Simulation summary

amorphous indium gallium oxide with an atomic In:Ga ratio of 2:1, O atom (neighbours Ga at 1.80 Å (which has 4 O), In at 2.07 Å (5 O), In at 2.32 Å (5 O)), no defects, quench #3, broadening = 1 eV, energy calibrated to expt. ZnO peak; r2SCAN with half a core hole (remark: such values missed their lab check; a learned potential made the glass); photon energy at which the O K-edge absorption cross section first reaches 0.25 Mb: 531.43 eV; normalized first moment of the O K-edge XAS spectrum over 528–548 eV: 538.91 eV; O K-edge XANES peak energy (peak 1 of 3): 533.9 eV; energy of the 2nd of 3 maxima in the oxygen K-edge X-ray absorption spectrum: 539.5 eV; E_peak (O K-edge absorption, peak 3 of 3): 545.6 eV
amorphous InGaZnO₄ with a low mass density of 5.24 g cm⁻³, O atom (neighbours Zn at 1.83 Å (which has 3 O), Zn at 1.86 Å (4 O), Zn at 1.91 Å (4 O); 2.89 Å from the defect) at an O vacancy (charge +2; the missing O was bonded to 1 In, 1 Ga and 1 Zn; nearest metals Zn at 2.2 Å, Ga at 3.0 Å, Zn at 3.4 Å, In at 3.4 Å and Zn at 3.4 Å), broadened by 1 eV, energy scale aligned to the experimental peak of ZnO; r2SCAN with a full core hole (remark: such values missed their lab check; a learned potential made the glass; the structure isn't a minimum in HSE06; includes a lasting rearrangement of the glass); photon energy at which the O K-edge absorption cross section first reaches 0.25 Mb: 531.59 eV; normalized first moment of the O K-edge XAS spectrum over 528–548 eV: 538.72 eV; O K-edge XANES peak energy (peak 1 of 2): 535.0 eV; energy of the 2nd of 2 maxima in the oxygen K-edge X-ray absorption spectrum: 543.4 eV
amorphous gallium zinc oxide with an atomic Ga:Zn ratio of 2:1, O atom (neighbours Ga at 1.83 Å (which has 4 O), Ga at 1.87 Å (4 O), Ga at 2.04 Å (5 O)), no defects, quench #1, broadening = 1 eV, energy calibrated to expt. ZnO peak; r2SCAN with half a core hole (remark: such values missed their lab check; a learned potential made the glass); photon energy at which the O K-edge absorption cross section first reaches 0.25 Mb: 532.29 eV; normalized first moment of the O K-edge XAS spectrum over 528–548 eV: 539.64 eV; O K-edge XANES peak energy (peak 1 of 2): 534.2 eV; energy of the 2nd of 2 maxima in the oxygen K-edge X-ray absorption spectrum: 540.2 eV
amorphous In-Ga-Zn oxide (In:Ga:Zn = 1:4:1), O atom (neighbours Ga at 1.81 Å (which has 4 O), Zn at 2.03 Å (4 O), In at 2.12 Å (6 O)), defect-free, quenched sample 6, 1 eV broadening, energy scale calibrated to ZnO's measured peak; r2SCAN with half a core hole (remark: such values missed their lab check; a learned potential made the glass); photon energy at which the O K-edge absorption cross section first reaches 0.25 Mb: 531.95 eV; normalized first moment of the O K-edge XAS spectrum over 528–548 eV: 538.78 eV; O K-edge XANES peak energy (peak 1 of 3): 534.4 eV; energy of the 2nd of 3 maxima in the oxygen K-edge X-ray absorption spectrum: 537.9 eV; E_peak (O K-edge absorption, peak 3 of 3): 541.4 eV
Ga₂O₃ in the amorphous phase, O atom (neighbours Ga at 1.91 Å (which has 4 O), Ga at 1.93 Å (5 O), Ga at 2.24 Å (5 O), Ga at 2.27 Å (5 O); 1.55 Å from the defect) at an O vacancy (charge +2; the missing O was bonded to 3 Ga; nearest metals Ga at 1.7 Å, Ga at 2.0 Å, Ga at 2.8 Å, Ga at 3.3 Å and Ga at 3.3 Å), broadened by 1 eV, energy scale aligned to the experimental peak of ZnO; r2SCAN with a full core hole (remark: such values missed their lab check; a learned potential made the glass; includes a lasting rearrangement of the glass); photon energy at which the O K-edge absorption cross section first reaches 0.25 Mb: 532.33 eV; normalized first moment of the O K-edge XAS spectrum over 528–548 eV: 538.49 eV; O K-edge XANES peak energy (peak 1 of 3): 533.5 eV; energy of the 2nd of 3 maxima in the oxygen K-edge X-ray absorption spectrum: 538.6 eV; E_peak (O K-edge absorption, peak 3 of 3): 540.3 eV
amorphous indium zinc oxide with an atomic In:Zn ratio of 5:1, O atom (neighbours In at 2.15 Å (which has 5 O), In at 2.19 Å (5 O), In at 2.23 Å (5 O), In at 2.62 Å (5 O); 1.94 Å from the defect) at an O vacancy (charge 0; the missing O was bonded to 4 In; nearest metals In at 2.0 Å, In at 2.1 Å, In at 2.3 Å, In at 2.4 Å and In at 3.5 Å), broadened by 1 eV, energy scale aligned to the experimental peak of ZnO; r2SCAN with half a core hole (remark: such values missed their lab check; a learned potential made the glass; it may ionize in a larger cell); photon energy at which the O K-edge absorption cross section first reaches 0.25 Mb: 530.62 eV; normalized first moment of the O K-edge XAS spectrum over 528–548 eV: 537.58 eV; O K-edge XANES peak energy (peak 1 of 2): 533.0 eV; energy of the 2nd of 2 maxima in the oxygen K-edge X-ray absorption spectrum: 537.8 eV
amorphous gallium zinc oxide with an atomic Ga:Zn ratio of 5:1, O atom (neighbours Ga at 1.83 Å (which has 4 O), Ga at 1.92 Å (5 O), Ga at 2.05 Å (5 O)), no defects, quench #6, broadening = 1 eV, energy calibrated to expt. ZnO peak; r2SCAN with a full core hole (remark: such values missed their lab check; a learned potential made the glass); photon energy at which the O K-edge absorption cross section first reaches 0.25 Mb: 532.73 eV; normalized first moment of the O K-edge XAS spectrum over 528–548 eV: 538.87 eV; O K-edge XANES peak energy (peak 1 of 3): 534.3 eV; energy of the 2nd of 3 maxima in the oxygen K-edge X-ray absorption spectrum: 540.2 eV; E_peak (O K-edge absorption, peak 3 of 3): 545.5 eV
amorphous In-Ga-Zn oxide (In:Ga:Zn = 1:3:6), O atom (neighbours Ga at 1.89 Å (which has 4 O), Zn at 1.93 Å (4 O), In at 2.07 Å (6 O)), defect-free, quenched sample 5, 1 eV broadening, energy scale calibrated to ZnO's measured peak; r2SCAN with half a core hole (remark: such values missed their lab check; a learned potential made the glass); photon energy at which the O K-edge absorption cross section first reaches 0.25 Mb: 531.85 eV; normalized first moment of the O K-edge XAS spectrum over 528–548 eV: 538.88 eV; O K-edge XANES peak energy (peak 1 of 3): 535.8 eV; energy of the 2nd of 3 maxima in the oxygen K-edge X-ray absorption spectrum: 538.1 eV; E_peak (O K-edge absorption, peak 3 of 3): 541.2 eV
amorphous indium gallium oxide with an atomic In:Ga ratio of 1:5, O atom (neighbours Ga at 1.87 Å (which has 5 O), Ga at 1.96 Å (5 O), Ga at 1.99 Å (5 O)), no defects, quench #4, broadening = 1 eV, energy calibrated to expt. ZnO peak; r2SCAN with half a core hole (remark: such values missed their lab check; a learned potential made the glass); photon energy at which the O K-edge absorption cross section first reaches 0.25 Mb: 532.30 eV; normalized first moment of the O K-edge XAS spectrum over 528–548 eV: 539.38 eV; O K-edge XANES peak energy (peak 1 of 3): 534.6 eV; energy of the 2nd of 3 maxima in the oxygen K-edge X-ray absorption spectrum: 540.8 eV; E_peak (O K-edge absorption, peak 3 of 3): 547.0 eV
amorphous indium gallium oxide with an atomic In:Ga ratio of 3:1, O atom (neighbours Ga at 1.92 Å (which has 4 O), Ga at 2.00 Å (5 O), In at 2.32 Å (6 O), In at 2.34 Å (6 O); 2.5 Å from the defect) at an O vacancy (charge +2; the missing O was bonded to 3 In and 1 Ga; nearest metals In at 2.0 Å, In at 2.0 Å, Ga at 2.2 Å, In at 2.6 Å and Ga at 3.7 Å), broadened by 1 eV, energy scale aligned to the experimental peak of ZnO; r2SCAN with half a core hole (remark: such values missed their lab check; a learned potential made the glass); photon energy at which the O K-edge absorption cross section first reaches 0.25 Mb: 531.97 eV; normalized first moment of the O K-edge XAS spectrum over 528–548 eV: 538.57 eV; O K-edge XANES peak energy (peak 1 of 2): 534.6 eV; energy of the 2nd of 2 maxima in the oxygen K-edge X-ray absorption spectrum: 539.0 eV
amorphous Ga-Zn oxide (Ga:Zn = 1:2), O atom (neighbours Ga at 1.84 Å (which has 4 O), Ga at 1.88 Å (4 O), Zn at 1.95 Å (4 O)), defect-free, quenched sample 4, 1 eV broadening, energy scale calibrated to ZnO's measured peak; r2SCAN with half a core hole (remark: such values missed their lab check; a learned potential made the glass); photon energy at which the O K-edge absorption cross section first reaches 0.25 Mb: 532.78 eV; normalized first moment of the O K-edge XAS spectrum over 528–548 eV: 538.96 eV; E_peak of the O K-edge absorption (single peak): 536.6 eV
amorphous gallium zinc oxide with an atomic Ga:Zn ratio of 1:5, O atom (neighbours Ga at 1.87 Å (which has 4 O), Zn at 1.99 Å (4 O), Zn at 2.05 Å (5 O), Zn at 2.06 Å (4 O)), no defects, quench #5, broadening = 1 eV, energy calibrated to expt. ZnO peak; r2SCAN with half a core hole (remark: such values missed their lab check; a learned potential made the glass); photon energy at which the O K-edge absorption cross section first reaches 0.25 Mb: 532.39 eV; normalized first moment of the O K-edge XAS spectrum over 528–548 eV: 538.96 eV; O K-edge XANES peak energy (peak 1 of 3): 537.1 eV; energy of the 2nd of 3 maxima in the oxygen K-edge X-ray absorption spectrum: 543.5 eV; E_peak (O K-edge absorption, peak 3 of 3): 545.8 eV